amorphous Si3N4 with 4.3 NH2 and 4.3 NH per nm², reaction N-H* + HfCp(NMe2)3 → N-Hf(C5H5)(NMe2)2* + HNMe2 (HfCp(NMe2)3 = (cyclopentadienyl)tris(dimethylamido)hafnium) at a full inhibitor layer of 1,2,4-triazole (bound by triazole + NH2* → C2H2N3* + NH3; 3.4 per nm²), less one molecule per cell,, 1.16 nm² cell, gas at 10 Pa by transition-state theory on rev-vdW-DF2//r²SCAN+rVV10 (remark: not checked against measurements; a lower path may exist; an unconfirmed saddle; its edge-sharing tetrahedra may be unusually reactive; one patch of a glass that a learned potential made; the slab has a lower form; with estimated vibrations) -> E_a(from adsorbed state, 250 °C) in the Arrhenius rate law 1.63 eV, log10(k/s⁻¹) from the adsorbed state at 250 °C -6.1, log10 of the rate constant of the reverse reaction in s⁻¹ at 250 °C 11.2, log10 of the reaction probability at 250 °C -16.0
a-Al2O3 with a surface OH coverage of 7.2 per nm², reaction O-H* + AlMe3 → O-AlMe2* + CH4 (AlMe3 = trimethylaluminium) at a full inhibitor layer of (dimethylamino)trimethylsilane (bound by SiMe3(NMe2) + H* → SiC3H9* + C2H7N; 2.7 per nm²), less one molecule per cell,, 1.11 nm² cell, gas at 10 Pa by transition-state theory on optB88-vdW//r²SCAN+rVV10 (remark: not checked against measurements; one patch of a glass that a learned potential made; the slab has a lower form; with estimated vibrations) -> E_a(from adsorbed state, 250 °C) in the Arrhenius rate law 0.20 eV, log10(k/s⁻¹) from the adsorbed state at 250 °C 11.2, log10 of the rate constant of the reverse reaction in s⁻¹ at 250 °C -7.9, Arrhenius desorption energy E_des of the gaseous product, T = 250 °C 0.24 eV, common logarithm of k_des in s⁻¹ for the volatile product at 250 °C 10.8, log10 of the reaction probability at 250 °C 0.0
a-SiO2 with a surface OH coverage of 4.1 per nm², reaction C4H12NSi* + H2O → C4H13NOSi + H* at a full inhibitor layer of bis(dimethylamino)dimethylsilane (bound by SiMe2(NMe2)2 + H* → SiC4H12N* + C2H7N; 2.1 per nm²), 1.45 nm² cell, gas at 10 Pa by transition-state theory on optB88-vdW//r²SCAN+rVV10 (remark: r2SCAN+rVV10 missed its lab check on layers' densities and losses; one patch of a glass that a learned potential made; the slab has a lower form) -> E_a(from adsorbed state, 250 °C) in the Arrhenius rate law 1.57 eV, log10(k/s⁻¹) from the adsorbed state at 250 °C -2.8, log10 of the rate constant of the reverse reaction in s⁻¹ at 250 °C 1.2, common logarithm of k_des in s⁻¹ for the volatile product at 250 °C 11.5, log10 of the reaction probability at 250 °C -14.1
a-HfO2 with a surface OH coverage of 6.7 per nm², reaction O-H* + Hf(NMe2)4 → O-Hf(NMe2)3* + HNMe2 (Hf(NMe2)4 = tetrakis(dimethylamido)hafnium) at a full inhibitor layer of methanesulfonic acid (bound by MeSO3H + OH* → CH3SO3* + H2O; 4.2 per nm²), less one molecule per cell,, 1.19 nm² cell, gas at 10 Pa by transition-state theory on r²SCAN+rVV10 (remark: not checked against measurements; an unconfirmed saddle; one patch of a glass that a learned potential made; the reference layer relaxed to a lower form; with estimated vibrations) -> E_a(from adsorbed state, 250 °C) in the Arrhenius rate law 0.41 eV, log10(A / s⁻¹) for the reaction from the adsorbed state at 250 °C 7.9, log10(k/s⁻¹) from the adsorbed state at 250 °C 3.9, log10 of the rate constant of the reverse reaction in s⁻¹ at 250 °C 12.5, log10 of the reaction probability at 250 °C -7.6
clean Mo(110) surface, reaction Mo(NtBu)2(NMe2)2 → Mo(NtBu)2(NMe2)* + NMe2* (Mo(NtBu)2(NMe2)2 = bis(tert-butylimido)bis(dimethylamido)molybdenum) at a full inhibitor layer of pyridine (bound by pyridine → C5H4N* + ½ H2; 4.6 per nm²), less one molecule per cell,, 1.54 nm² cell, gas at 10 Pa by transition-state theory on r²SCAN+rVV10 (remark: not checked against measurements; from a constrained structure, not a true saddle; its electronic state is in doubt; the top may be a constrained point on the way into the layer; with estimated vibrations) -> E_a(from adsorbed state, 250 °C) in the Arrhenius rate law 2.10 eV, log10(A / s⁻¹) for the reaction from the adsorbed state at 250 °C 9.5, log10(k/s⁻¹) from the adsorbed state at 250 °C -10.8
clean Cu(111) surface, reaction RuO4 → RuO3* + O* at a full inhibitor layer of trichloro(propyl)silane (bound by Si(nPr)Cl3 → SiC3H7Cl2* + Cl*; 2.0 per nm²), 1.48 nm² cell, gas at 10 Pa by transition-state theory on rev-vdW-DF2//r²SCAN+rVV10 (remark: not checked against measurements; from a constrained structure, not a true saddle; the inhibitors move aside, over an unknown barrier; the rate leaves out the wait in a deeper state, so may be far too fast; the top may be a constrained point on the way into the layer; with estimated vibrations) -> E_a(from adsorbed state, 250 °C) in the Arrhenius rate law 0.35 eV, log10(k/s⁻¹) from the adsorbed state at 250 °C 8.7, log10 of the rate constant of the reverse reaction in s⁻¹ at 250 °C -14.6, log10 of the reaction probability at 250 °C -2.7
clean Ru(0001) surface, reaction Ru(acac)2(CO)2 → Ru(acac)2(CO)* + CO* (Ru(acac)2(CO)2 = bis(acetylacetonato)dicarbonylruthenium) at a full inhibitor layer of aniline (bound by aniline → C6H6N* + ½ H2; 1.9 per nm²), less one molecule per cell,, 1.57 nm² cell, gas at 10 Pa by transition-state theory on r²SCAN+rVV10 (remark: not checked against measurements; with estimated vibrations) -> E_a(from adsorbed state, 250 °C) in the Arrhenius rate law 0.15 eV, log10(A / s⁻¹) for the reaction from the adsorbed state at 250 °C 13.1, log10(k/s⁻¹) from the adsorbed state at 250 °C 11.7, log10 of the rate constant of the reverse reaction in s⁻¹ at 250 °C 7.3, log10 of the reaction probability at 250 °C 0.0
amorphous TiO2 with 4.1 OH per nm², reaction O-H* + Mo(NMe2)4 → O-Mo(NMe2)3* + HNMe2 (Mo(NMe2)4 = tetrakis(dimethylamido)molybdenum), 1.46 nm² cell, gas at 10 Pa by transition-state theory on rev-vdW-DF2//r²SCAN+rVV10 (remark: this method missed its lab check on sticking probabilities; a lower path may exist; an electron probably moves on adsorption; one patch of a glass that a learned potential made) -> E_a(from adsorbed state, 250 °C) in the Arrhenius rate law 0.34 eV, log10(k/s⁻¹) from the adsorbed state at 250 °C 8.9
clean (100)-oriented TiN surface, reaction IiPr → C9H15N2* + H* (by C-H scission, on the surface's metal atoms; IiPr = 1,3-diisopropylimidazol-2-ylidene), 1.16 nm² cell, gas at 10 Pa by transition-state theory on optB88-vdW//r²SCAN+rVV10 (remark: r2SCAN+rVV10 missed its lab check on sticking probabilities; crowded by its periodic images) -> E_a(from adsorbed state, 250 °C) in the Arrhenius rate law 1.56 eV, log10(k/s⁻¹) from the adsorbed state at 250 °C -2.8
amorphous Ta2O5 with 4.7 OH per nm², reaction O-H* + Hf(NMe2)4 → O-Hf(NMe2)3* + HNMe2 (Hf(NMe2)4 = tetrakis(dimethylamido)hafnium) at a full inhibitor layer of bis(dimethylamino)dimethylsilane (bound by SiMe2(NMe2)2 + H* → SiC4H12N* + C2H7N; 3.1 per nm²), less one molecule per cell,, 1.27 nm² cell, gas at 10 Pa by transition-state theory on HSE06-D3(BJ)//r²SCAN+rVV10 (remark: not checked against measurements; from a constrained structure, not a true saddle; one patch of a glass that a learned potential made; the slab has a lower form; with estimated vibrations) -> E_a(from adsorbed state, 250 °C) in the Arrhenius rate law 0.39 eV, log10(k/s⁻¹) from the adsorbed state at 250 °C 4.7, log10 of the rate constant of the reverse reaction in s⁻¹ at 250 °C 5.6, log10 of the reaction probability at 250 °C -6.3
clean Co(0001) surface, reaction CoCp2 → C10H9Co* + H* (by C-H scission; CoCp2 = bis(cyclopentadienyl)cobalt) at a full inhibitor layer of (dimethylamino)trimethylsilane (bound by SiMe3(NMe2) → SiC5H14N* + ½ H2; 2.0 per nm²), less one molecule per cell,, 1.47 nm² cell, gas at 10 Pa by transition-state theory on r²SCAN+rVV10 (remark: not checked against measurements; its electronic state is in doubt; with estimated vibrations) -> E_a(from adsorbed state, 250 °C) in the Arrhenius rate law 0.26 eV, log10(A / s⁻¹) for the reaction from the adsorbed state at 250 °C 11.2, log10(k/s⁻¹) from the adsorbed state at 250 °C 8.7, log10 of the rate constant of the reverse reaction in s⁻¹ at 250 °C 3.0, log10 of the reaction probability at 250 °C 0.0
W(110), with half a layer of O in threefold hollows (2×1), reaction aniline → C6H6N* + H* (by C-H scission, on the surface's metal atoms), 1.13 nm² cell, gas at 10 Pa by transition-state theory on optB88-vdW//r²SCAN+rVV10 (remark: r2SCAN+rVV10 missed its lab check on sticking probabilities) -> E_a(from adsorbed state, 250 °C) in the Arrhenius rate law 1.01 eV, log10(k/s⁻¹) from the adsorbed state at 250 °C 2.9, log10 of the rate constant of the reverse reaction in s⁻¹ at 250 °C 9.0, log10 of the reaction probability at 250 °C -3.7